DFT results

## Si–O bond rupture in Si(OH)₃-OH on reaction with HF in aqueous medium, no further explicit waters, etchant at 1 mol/L, an alternative to the lowest path found, associative path
ωB97M-V/C-PCM//B3LYP-D4 results
remark: this method missed its lab check
Gibbs energy barrier at 25 °C (largest rise from the reactants or any minimum reached first): 100.3 kJ/mol

## cleavage of the Si–C bond in Si(OH)F₂-CH₃, a molecular model of low-k organosilicate glass, by the HF₂⁻ ion in water, microsolvated by 3 extra waters, 1 mol/L etchant, associative route, not the most favorable path found
ωB97M-V/SMD//B3LYP-D4 results
remark: this method missed its lab check
Gibbs energy barrier at 25 °C (largest rise from the reactants or any minimum reached first): 137.7 kJ/mol

## tin-oxo resist model compound Sn(CH₃)(OH)₂-OSn(OH)₂CH₃ undergoing Sn–O cleavage by NH₃ in aqueous medium, explicit solvation by 3 extra H2O, etchant conc. 1 M, alternate mechanism to the lowest found, via initial addition of the new ligand to the metal
ωB97M-V/C-PCM//B3LYP-D4 results
remark: this method missed its lab check; the metal has fewer neighbors than in many solids, so may react far more easily than its film; the metal may hold too few waters; ωB97M-V's barriers on metals are below measured ones; forms with a further bridge, which can be much lower, were left out
Gibbs energy barrier at 25 °C (largest rise from the reactants or any minimum reached first): 24.7 kJ/mol

## water-induced Si–O bond scission in aqueous Si(OH)₃-OSiH₃ (a molecular model of SiO₂), 2 additional explicit water molecules, pure water, associative mechanism
r2SCAN-D4/SMD//B3LYP-D4 results
remark: this method missed its lab check
Gibbs energy barrier at 25 °C (largest rise from the reactants or any minimum reached first): 78.2 kJ/mol
log10 of the Eyring rate per bond in s⁻¹ (25 °C, in pure water): -0.9

## HF₂⁻ attack on a GeH(GeH₃)(SiH₃)-SiH₃ cluster representing SiGe with Ge–Si bond rupture in aqueous medium, adduct-free direct pathway, 1 M etchant, 3 added explicit waters
LC-ωPBE-D3(BJ)/SMD//B3LYP-D4 results
remark: this method missed its lab check; ωB97M-V's barriers for Ge and SiGe are far above those from measured etch rates
Gibbs energy barrier at 25 °C (largest rise from the reactants or any minimum reached first): 183.3 kJ/mol
log10 of the Eyring rate per bond in s⁻¹ (25 °C, 1 mol/L of etchant): -19.3

## aqueous-phase Si–Cl scission of SiH₃-Cl by the HF₂⁻ ion, associative pathway, 3 additional explicit waters, etchant concentration 1 mol/L
PBE0-D3(BJ)/SMD//B3LYP-D4 results
remark: this method missed its lab check; rough, as its top isn't a saddle
Gibbs energy barrier at 25 °C (largest rise from the reactants or any minimum reached first): 25.4 kJ/mol
log10 of the Eyring rate per bond in s⁻¹ (25 °C, 1 mol/L of etchant): 8.3

## acid hydrolysis of the Si–O bond in the SiO₂ cluster model Si(OSiH₃)₃-OSiH₃ by aqueous H₃O⁺, with 3 extra explicit solvent waters and 1 molar etchant, a second alternative (associative) to the lowest-lying pathway found
PBE0-D3(BJ)/SMD//B3LYP-D4 results
remark: this method missed its lab check; probably too high, as the hydronium must stay beside the bond
Gibbs energy barrier at 25 °C (largest rise from the reactants or any minimum reached first): 103.2 kJ/mol

## aqueous Si(OSiH₃)₂(NH₂)-OSiH₃ + H₃PO₄ reaction (Si–O cleavage, silicon oxynitride cluster model), associative pathway, 3 additional explicit waters, etchant concentration 1 mol/L
PBE0-D3(BJ)/SMD//B3LYP-D4 results
remark: this method missed its lab check; probably overstates the barrier, as another protonated group would leave first
Gibbs energy barrier at 25 °C (largest rise from the reactants or any minimum reached first): 51.8 kJ/mol
log10 of the Eyring rate per bond in s⁻¹ (25 °C, 1 mol/L of etchant): 3.7